Simulation summary

tetragonal BaCo2P2 [I4/mmm] was studied in r2SCAN, where its compression modulus equals 89 GPa. monoclinic YTa3O9 [P21/m] was studied in r2SCAN, where its compression modulus equals 149 GPa. rhombohedral MgZnSiO4 [R-3] was studied in r2SCAN, where its compression modulus equals 127 GPa. monoclinic Sn2RuTe2 [P21] was studied in r2SCAN+rVV10, where its compression modulus equals 67 GPa. Within r2SCAN, monoclinic BaLaW2ON5 [Cm] is found to have a compression modulus of 125 GPa. monoclinic Tl2W3O12 [C2/c] was studied in r2SCAN+U, where its compression modulus equals 61 GPa. Pd2SeBr2 [I-4m2] was studied in r2SCAN, where its compression modulus equals 21 GPa. Sr3Mg4Si4 [I4/mmm] was studied in r2SCAN, where its compression modulus equals 49 GPa. Within r2SCAN+rVV10, tetragonal GeS [I4/m] is found to have a compression modulus of 28 GPa. In the lab, GeS (alpha-SnS type, Pnma) shows a bulk modulus of 40.7 GPa. Within r2SCAN, tetragonal Ti4NbN5 [I4/m] is found to have a compression modulus of 302 GPa. rhombohedral Zr5N6 [R-3m] was studied in PBEsol, where its compression modulus equals 213 GPa. Within r2SCAN, cubic Ru4ZnSi3 [Im-3m] is found to have a compression modulus of 267 GPa. cubic V3Ru8Al3Sn2 [Pm-3m] was studied in r2SCAN+rVV10, where its compression modulus equals 248 GPa. cubic NiCu7 [Fm-3m] was studied in r2SCAN, where its compression modulus equals 172 GPa. rhombohedral NaLiTlMgSbSe4 [R3m] was studied in r2SCAN, where its compression modulus equals 37 GPa. Within r2SCAN, hexagonal Sc3Zr2Sn3 [P63/mcm] is found to have a compression modulus of 91 GPa.